Within r2SCAN, In7Pd8Ta [Fd-3m] (distant pair) is found to have a shortest distance between the two Ta atoms of 5.654 Å.